First-principles data

Crystal; Space group; Method; Result
Sr5Mg4Al; P4/mmm; DFT (r2SCAN); mean atomic volume 35.6 Å³ per atom
orthorhombic Ba₃ZnB₅O₁₀(PO₄); Pmn2₁, No. 31; r²SCAN shifted to the HSE06 gap; "energy at which direct absorption first reaches 1 per micrometre 7.21 eV; computed absorption threshold measured from the band-gap energy 0.42 eV; energy at which direct absorption first reaches 10 per micrometre 8.05 eV; direct absorption coefficient at 589 nm 0.00 per μm; maximum theoretical PV efficiency for a 0.5-micrometer-thick absorber (direct absorption only) 0.0 %"
orthorhombic Rb₂PtP₂; Cmcm, No. 63; hybrid DFT (HSE06); "computed minimum vertical gap between the valence and conduction bands 1.54 eV; computed band gap including spin-orbit coupling 1.41 eV; computed minimum vertical band gap in the presence of SOC 1.53 eV"
monoclinic Na₅InI₆; C2/m, No. 12; r²SCAN+rVV10; mean atomic volume 34.4 Å³ per atom
monoclinic Ca₃Hf₂ZrN₆; C2/m, No. 12; DFT (r2SCAN); bulk modulus 179 GPa
rhombohedral Ni₄Ga₃; R3̄, No. 148; DFT (r2SCAN); "interband ε2 at 3 eV 8.5; interband ε2 at 5 eV 11"
monoclinic YPt₈Sb₂; C2/m, No. 12; DFT (r2SCAN); "average Bader charge of Y 1.95 e; average Bader charge of Pt -0.48 e; average Bader charge of Sb 0.95 e"
tetragonal CoPt₆Zn; P4/mmm, No. 123; DFT (r2SCAN); computed VBM–CBM gap 0.00 eV